crystal & space group & case & functional & remark & result \\
\hline
disilicon dinitride oxide & - & N recoil, sinoite structure, axes c < b < a, PKA bonded to 3 Si, 200-atom supercell, 0 K, recoil about 3° off the line of one of its bonds, towards that neighbour, 3° from the nearest bond direction, 167° from the c axis, impact parameter 0.1 Å to the Si atom 1.7 Å ahead & r2SCAN molecular dynamics & - & farthest excursion of the struck atom (after a recoil of 35.7 eV) 1.39 Å; farthest excursion of the struck atom (after a recoil of 42.8 eV) 1.66 Å; farthest excursion of the struck atom (after a recoil of 51.4 eV) 2.92 Å; farthest excursion of the struck atom (after a recoil of 61.6 eV) 3.07 Å; farthest excursion of the struck atom (after a recoil of 67.5 eV) 3.18 Å; farthest excursion of the struck atom (after a recoil of 74 eV) 3.30 Å \\
SiO2 & - & recoiling O atom, α-quartz structure, bonded to 2 Si, 180-atom cell at 0 K, kicked about 3° off the line of one of its bonds, towards that neighbour, 3° from pointing at a bonded neighbour, 71° from the c axis, on a line that passes 0.1 Å from the Si atom 1.6 Å ahead & r2SCAN molecular dynamics & the pseudopotentials are a few % off in the closest collision & farthest excursion of the struck atom (after a recoil of 46.9 eV) 2.55 Å; farthest excursion of the struck atom (after a recoil of 51.4 eV) 4.08 Å \\
gallium antimonide & F-43m & Ga recoil, coordination 4 Sb, 144-atom box, 0 K, recoil angle ≈3° to [-1-1-1] and 68° to a PKA-to-neighbor bond vector, impact parameter b = 2.3 Å for Sb 4.5 Å ahead & r2SCAN molecular dynamics & - & farthest excursion of the struck atom (after a recoil of 5.76 eV) 3.60 Å; farthest excursion of the struck atom (after a recoil of 6.31 eV) 5.44 Å; farthest excursion of the struck atom (after a recoil of 6.91 eV) 5.38 Å \\